DFT results

Na2Ca2Ta3O10 in I4/mmm, No. 139; r2SCAN meta-GGA; electric field gradient Vzz at Na: -1.09 ×10²¹ V/m²; Na-site field-gradient asymmetry parameter: 0.00; magnitude of the Na quadrupole coupling constant: 2.74 MHz; highest Na NQR frequency: 1.37 MHz; electric field gradient Vzz at Ca: 0.57 ×10²¹ V/m²; Ca-site field-gradient asymmetry parameter: 0.00
Sr2Ca3Ge4 in P21/c, No. 14; r2SCAN meta-GGA; electric field gradient Vzz at Sr: 5.56 ×10²¹ V/m²; Sr-site field-gradient asymmetry parameter: 0.33; magnitude of the Sr quadrupole coupling constant: 41.0 MHz; highest Sr NQR frequency: 6.77 MHz
Rb2LiLa(BO3)2 in P21/c, No. 14; r2SCAN meta-GGA; electric field gradient Vzz at Li: 0.128 ×10²¹ V/m²; Li-site field-gradient asymmetry parameter: 0.35; magnitude of the Li quadrupole coupling constant: 0.124 MHz; highest Li NQR frequency: 0.063 MHz; electric field gradient Vzz at La: -14.4 ×10²¹ V/m²; La-site field-gradient asymmetry parameter: 0.39
Y8GeSb4Se3 in R-3m, No. 166; r2SCAN+rVV10; electric field gradient Vzz at Ge: -0.83 ×10²¹ V/m²; Ge-site field-gradient asymmetry parameter: 0.00; magnitude of the Ge quadrupole coupling constant: 3.94 MHz; highest Ge NQR frequency: 0.657 MHz; electric field gradient Vzz at Se: 2.94 ×10²¹ V/m²; Se-site field-gradient asymmetry parameter: 0.74
CuTi2O2(PO4)2 in P21/c; r2SCAN+U; electric field gradient Vzz at Cu: -19.7 ×10²¹ V/m²; Cu-site field-gradient asymmetry parameter: 0.18; magnitude of the Cu quadrupole coupling constant: 105 MHz; highest Cu NQR frequency: 52.7 MHz; electric field gradient Vzz at Ti: -3.71 ×10²¹ V/m²; Ti-site field-gradient asymmetry parameter: 0.84
CH4LaNaO7P2 in P21/c, No. 14; r2SCAN+rVV10; electric field gradient Vzz at Na: -0.90 ×10²¹ V/m²; Na-site field-gradient asymmetry parameter: 0.83; magnitude of the Na quadrupole coupling constant: 2.25 MHz; highest Na NQR frequency: 1.25 MHz; electric field gradient Vzz at La: 8.35 ×10²¹ V/m²; La-site field-gradient asymmetry parameter: 0.18
CaSc5Ag6 in Immm; r2SCAN meta-GGA; electric field gradient Vzz at Ca: -0.34 ×10²¹ V/m²; Ca-site field-gradient asymmetry parameter: 0.82; magnitude of the Ca quadrupole coupling constant: 0.338 MHz; highest Ca NQR frequency: 0.067 MHz
LaMnNi2 in R-3m, No. 166; r2SCAN meta-GGA; electric field gradient Vzz at La: -9.09 ×10²¹ V/m²; La-site field-gradient asymmetry parameter: 0.15; magnitude of the La quadrupole coupling constant: 45.3 MHz; highest La NQR frequency: 9.68 MHz; electric field gradient Vzz at Mn: 8.38 ×10²¹ V/m²; Mn-site field-gradient asymmetry parameter: 0.04
wulfenite (PbMoO4); r2SCAN meta-GGA; electric field gradient Vzz at O: 2.58 ×10²¹ V/m²; O-site field-gradient asymmetry parameter: 0.93; magnitude of the O quadrupole coupling constant: 1.60 MHz; highest O NQR frequency: 0.428 MHz
CoMn3O8 in P63mc, No. 186; r2SCAN+U; electric field gradient Vzz at Co: 14.1 ×10²¹ V/m²; Co-site field-gradient asymmetry parameter: 0.00; magnitude of the Co quadrupole coupling constant: 144 MHz; highest Co NQR frequency: 30.8 MHz; electric field gradient Vzz at Mn: -1.58 ×10²¹ V/m²; Mn-site field-gradient asymmetry parameter: 0.99
Mg2FeNi5B2 in P4/mbm; r2SCAN meta-GGA; electric field gradient Vzz at B: -0.43 ×10²¹ V/m²; B-site field-gradient asymmetry parameter: 0.54; magnitude of the B quadrupole coupling constant: 0.427 MHz; highest B NQR frequency: 0.223 MHz
MgPtF6 in R-3; r2SCAN meta-GGA; electric field gradient Vzz at Mg: -0.22 ×10²¹ V/m²; Mg-site field-gradient asymmetry parameter: 0.00; magnitude of the Mg quadrupole coupling constant: 1.06 MHz; highest Mg NQR frequency: 0.318 MHz; electric field gradient Vzz at F: 22.0 ×10²¹ V/m²; F-site field-gradient asymmetry parameter: 0.13